We ran r2SCAN meta-GGA on Ba2Mg2PbGe (Imma, orthorhombic) and found that its electronic density of states near the Fermi level (within about 0.4 eV) is 0.137 states/eV per atom, its Hill shear modulus is 22.49 GPa, its Young's modulus (Voigt–Reuss–Hill average) is 54.72 GPa, its energy relative to the composition-weighted average of BaMgPb and BaMgGe in their P4/nmm forms is 16.76 meV atom⁻¹, its ν_VRH is 0.217 and its aggregate compressional wave velocity V_P is 3.430 km/s.
When the (100) surface of BaAg2Ge2 (I4/mmm) (9.1 Å film) is calculated with r2SCAN meta-GGA, the mean nearest-neighbor separation is 2.730 angstrom, the vertical distance between the film's topmost and bottommost nuclei is 7.147 angstrom and the minimum atomic pair distance r_min is 2.416 angstrom.
When the (100) face of Ta3WMo2 (Cmmm, orthorhombic) (9.2 Å film) is calculated with r2SCAN+SOC, the electron work function is 4.79 eV.
We ran HSE06 hybrid DFT on Ti2CrCo (P4/mmm) (remark: doubtful: it includes the strain energy of another functional's geometry) and found that its formation energy per atom is 0.15 eV per atom.